We ran HSE06 on r²SCAN geometries on an O atom (bonded to 2 Ga and 1 Zn at 1.85 to 1.95 Å) in amorphous Ga-Zn oxide (Ga:Zn = 2:1) (defect-free, quenched sample 6) (remark: such values missed their lab check; a learned potential made the glass) and found that its ¹⁷O quadrupolar coupling constant C_Q is -3.73 MHz.